Calculated properties

[WC] ordered LiNbSe0.5S2.5 (Cm) (remark: doubtful: it includes the strain energy of another functional's geometry): formation energy per atom = -1.14 eV per atom